orthorhombic VO₂ (vanadium(IV) oxide) (Pmn2₁), bands: r2scan, kelvin: 600; r2SCAN+DMFT on the frontier bands at 600 K, paramagnetic; paramagnetic DMFT energy gap in a low-energy model of the frontier bands: 1.2 eV; paramagnetic-state persistent on-site moment (one Cartesian component) from dynamical mean-field theory on the frontier bands: 1 Bohr magnetons; z component of the instantaneous local moment in frontier-band DMFT: 1 Bohr magnetons; vs lab value: VO2 (monoclinic): band gap = 0.6 eV (semiconducting phase, approximate value)
tetragonal Rb₂VCl₆ (I4/mmm), bands: r2scan, kelvin: 600; r2SCAN+DMFT on the frontier bands at 600 K, paramagnetic; paramagnetic DMFT energy gap in a low-energy model of the frontier bands: 3.1 eV; paramagnetic-state persistent on-site moment (one Cartesian component) from dynamical mean-field theory on the frontier bands: 1 Bohr magnetons
tetragonal Cs₂VCl₆ (I4/mmm), bands: r2scan, kelvin: 600; r2SCAN+DMFT on the frontier bands at 600 K, paramagnetic; paramagnetic DMFT energy gap in a low-energy model of the frontier bands: 3.1 eV; paramagnetic-state persistent on-site moment (one Cartesian component) from dynamical mean-field theory on the frontier bands: 1 Bohr magnetons; z component of the instantaneous local moment in frontier-band DMFT: 1 Bohr magnetons
ferropseudobrookite (ferrous dititanate), kelvin: 600; PBEsol+DMFT on the frontier bands at 600 K, paramagnetic; paramagnetic DMFT energy gap in a low-energy model of the frontier bands: 0.7 eV; paramagnetic-state persistent on-site moment (one Cartesian component) from dynamical mean-field theory on the frontier bands: 4 Bohr magnetons; z component of the instantaneous local moment in frontier-band DMFT: 3.98 Bohr magnetons
hexagonal VI₃ (vanadium(III) iodide) (P6₃/mcm), u: 3.1, j: 0.37, kelvin: 600; PBEsol+DMFT on the frontier bands at 600 K with U = 3.1 eV and J = 0.37 eV, paramagnetic; paramagnetic DMFT energy gap in a low-energy model of the frontier bands: 0.7 eV; paramagnetic-state persistent on-site moment (one Cartesian component) from dynamical mean-field theory on the frontier bands: 2 Bohr magnetons; z component of the instantaneous local moment in frontier-band DMFT: 1.98 Bohr magnetons; vs lab value: VI3 (phase not stated): band gap = 0.7 eV
monoclinic SrCrTeO₆ (C2), bands: r2scan, kelvin: 600; r2SCAN+DMFT on the frontier bands at 600 K, paramagnetic; paramagnetic DMFT energy gap in a low-energy model of the frontier bands: 3.1 eV; paramagnetic-state persistent on-site moment (one Cartesian component) from dynamical mean-field theory on the frontier bands: 2 Bohr magnetons
monoclinic Sr₃HfNb₂O₉ (C2/c), bands: r2scan, kelvin: 600; r2SCAN+DMFT on the frontier bands at 600 K, paramagnetic; paramagnetic DMFT energy gap in a low-energy model of the frontier bands: 0.0 eV